First-principles data

| Compound | Space group | Functional | Result |
|---|---|---|---|
| cubic VTiZr₂ | Fm3̄m, cubic | r2SCAN | average Bader volume per Zr atom 20.2 Å³; average Bader volume per Ti atom 17.4 Å³; average Bader volume per V atom 22.6 Å³ |
| CsLiFe2Br8 | C2/m | r2SCAN+U+rVV10 | average Bader volume per Cs atom 40.0 Å³; average Bader volume per Li atom 3.9 Å³; average Bader volume per Fe atom 12.4 Å³; average Bader volume per Br atom 39.3 Å³ |
| hexagonal Mn₆ScSi₆ | P6/mmm, hexagonal | r2SCAN | average Bader volume per Sc atom 10.2 Å³; average Bader volume per Mn atom 11.2 Å³; average Bader volume per Si atom 15.2 Å³ |
| hexagonal LaSr₃ | P6̄m2, hexagonal | r2SCAN | average Bader volume per Sr atom 43.9 Å³; average Bader volume per La atom 68.7 Å³ |
| UCoGe | Pnma | r2SCAN | average Bader volume per U atom 20.1 Å³; average Bader volume per Co atom 14.5 Å³; average Bader volume per Ge atom 18.3 Å³ |
| orthorhombic RhZrSi | Pnma, orthorhombic | r2SCAN | average Bader volume per Zr atom 13.6 Å³; average Bader volume per Rh atom 19.0 Å³; average Bader volume per Si atom 15.4 Å³ |
| cubic PtGeBi | P2₁3, cubic | r2SCAN | average Bader volume per Pt atom 23.2 Å³; average Bader volume per Ge atom 17.5 Å³; average Bader volume per Bi atom 24.8 Å³ |
| monoclinic SnPa₂S₆ | C2/c, monoclinic | r2SCAN+rVV10 | average Bader volume per Pa atom 19.1 Å³; average Bader volume per Sn atom 23.6 Å³; average Bader volume per S atom 31.9 Å³ |
| orthorhombic BiBa₆Se₄ | Cmcm, orthorhombic | r2SCAN+rVV10 | average Bader volume per Ba atom 31.6 Å³; average Bader volume per Bi atom 64.7 Å³; average Bader volume per Se atom 43.6 Å³ |
| garnet-type Ca₃Ga₂Ge₃O₁₂ | - | r2SCAN | average Bader volume per Ca atom 11.1 Å³; average Bader volume per Ga atom 6.9 Å³; average Bader volume per Ge atom 7.9 Å³; average Bader volume per O atom 13.3 Å³ |
| triclinic C₂₈H₂₄CoN₆O₈ | P1̄, triclinic | r2SCAN+rVV10 | average Bader volume per N atom 18.1 Å³; average Bader volume per H atom 4.7 Å³; average Bader volume per Co atom 9.1 Å³; average Bader volume per C atom 9.9 Å³; average Bader volume per O atom 16.6 Å³ |
| hexagonal MoVSe₄ | P6̄m2, hexagonal | r2SCAN+rVV10 | average Bader volume per V atom 9.8 Å³; average Bader volume per Mo atom 13.9 Å³; average Bader volume per Se atom 25.0 Å³ |
| orthorhombic ZrGeAs | Pnma, orthorhombic | r2SCAN | average Bader volume per Zr atom 14.2 Å³; average Bader volume per Ge atom 19.2 Å³; average Bader volume per As atom 23.7 Å³ |
| Ba2In7Si | P-4m2 | r2SCAN | average Bader volume per Ba atom 29.9 Å³; average Bader volume per In atom 29.4 Å³; average Bader volume per Si atom 28.4 Å³ |
| orthorhombic GaZrSb | Fdd2, orthorhombic | r2SCAN | average Bader volume per Zr atom 16.0 Å³; average Bader volume per Ga atom 19.4 Å³; average Bader volume per Sb atom 26.3 Å³ |
| tetragonal VLi₂NaSe₄ | I4̄2m, tetragonal | r2SCAN+rVV10 | average Bader volume per Na atom 11.0 Å³; average Bader volume per Li atom 3.9 Å³; average Bader volume per V atom 10.8 Å³; average Bader volume per Se atom 41.9 Å³ |